Simulation summary

Q: What does r2SCAN+rVV10 give for RbAuPo2 (P4/mbm)?
A: The field gradient Vzz (Rb) is 0.58 ×10²¹ V/m², the field gradient's asymmetry (Rb) is 0.00, the quadrupole coupling size (Rb) is 1.87 MHz, the highest NQR line (Rb) is 0.935 MHz, the field gradient Vzz (Po) is -124 ×10²¹ V/m² and the field gradient's asymmetry (Po) is 0.15.

Q: What does r2SCAN meta-GGA give for monoclinic Sr2NbN3 (C2/c, no. 15)?
A: The field gradient Vzz (Nb) is -5.49 ×10²¹ V/m², the field gradient's asymmetry (Nb) is 0.51, the quadrupole coupling size (Nb) is 42.5 MHz and the highest NQR line (Nb) is 6.93 MHz.

Task: estimate the r2SCAN meta-GGA result for cubic Fe7Zn (Fm-3m, no. 225).
Answer: field gradient Vzz (Zn) 0.00 ×10²¹ V/m²

Task: estimate the r2SCAN meta-GGA result for tetragonal Ba2MgPd3As4 (P-4m2, no. 115).
Answer: field gradient Vzz (Ba) -2.62 ×10²¹ V/m², field gradient's asymmetry (Ba) 0.87, quadrupole coupling size (Ba) 15.0 MHz, highest NQR line (Ba) 8.38 MHz, field gradient Vzz (Mg) 0.19 ×10²¹ V/m² and field gradient's asymmetry (Mg) 0.00

Task: estimate the r2SCAN+rVV10 result for orthorhombic GeSiF6 (Fmmm, no. 69).
Answer: field gradient Vzz (Ge) 4.23 ×10²¹ V/m², field gradient's asymmetry (Ge) 0.91, quadrupole coupling size (Ge) 20.1 MHz, highest NQR line (Ge) 3.11 MHz, field gradient Vzz (Si) 1.40 ×10²¹ V/m² and field gradient's asymmetry (Si) 0.62

Q: What does r2SCAN meta-GGA give for monoclinic CuAg2Zn8 (C2/m, no. 12)?
A: The field gradient Vzz (Cu) is -0.62 ×10²¹ V/m², the field gradient's asymmetry (Cu) is 0.37, the quadrupole coupling size (Cu) is 3.27 MHz, the highest NQR line (Cu) is 1.67 MHz, the field gradient Vzz (Ag) is -1.29 ×10²¹ V/m² and the field gradient's asymmetry (Ag) is 0.95.

Task: estimate the r2SCAN meta-GGA result for monoclinic Cu2TiSe3 (C2/m, no. 12).
Answer: field gradient Vzz (Ti) -3.26 ×10²¹ V/m², field gradient's asymmetry (Ti) 0.25, quadrupole coupling size (Ti) 19.5 MHz and highest NQR line (Ti) 4.15 MHz

Q: What does r2SCAN+U give for trigonal MnRhVO6 (P-31c, no. 163)?
A: The field gradient Vzz (V) is -2.56 ×10²¹ V/m², the field gradient's asymmetry (V) is 0.00, the quadrupole coupling size (V) is 3.22 MHz, the highest NQR line (V) is 0.691 MHz, the field gradient Vzz (O) is -9.51 ×10²¹ V/m² and the field gradient's asymmetry (O) is 0.77.

Q: What does r2SCAN meta-GGA give for orthorhombic BaAg5In7 (Imm2, no. 44)?
A: The field gradient Vzz (Ba) is 1.66 ×10²¹ V/m², the field gradient's asymmetry (Ba) is 0.76, the quadrupole coupling size (Ba) is 9.48 MHz and the highest NQR line (Ba) is 5.17 MHz.

Task: estimate the r2SCAN meta-GGA result for trigonal Ti4Co2Pt3 (P-3m1, no. 164).
Answer: field gradient Vzz (Co) -0.74 ×10²¹ V/m², field gradient's asymmetry (Co) 0.00, quadrupole coupling size (Co) 7.49 MHz and highest NQR line (Co) 1.60 MHz

Task: estimate the r2SCAN meta-GGA result for ScCo4B (P6/mmm).
Answer: field gradient Vzz (B) -0.66 ×10²¹ V/m², field gradient's asymmetry (B) 0.00, quadrupole coupling size (B) 0.644 MHz and highest NQR line (B) 0.322 MHz

Q: What does r2SCAN meta-GGA give for tetragonal Ta2Ni9Ga (P4/mmm, no. 123)?
A: The field gradient Vzz (Ta) is 1.68 ×10²¹ V/m², the field gradient's asymmetry (Ta) is 0.00, the quadrupole coupling size (Ta) is 129 MHz, the highest NQR line (Ta) is 27.5 MHz, the field gradient Vzz (Ga) is 0.17 ×10²¹ V/m² and the field gradient's asymmetry (Ga) is 0.00.